DFT results

With HSE06, we obtain for KAgHgS$_2$ (C2/m) ((010) plane strained biaxially by +3%, remaining dimensions unchanged) a mean nearest-neighbour distance of 2.636 Å, a minimum first-shell distance around Hg of 2.438 Å and a longest Hg bond length in the first coordination shell of 2.560 Å. Calculations on Sr$_3$Al$_2$O$_6$ (tristrontium aluminate) (I4/mmm) with SevenNet-0 (machine-learned potential) yield a lowest zone-center optical phonon frequency (negative if imaginary) of 93.22 cm^-1.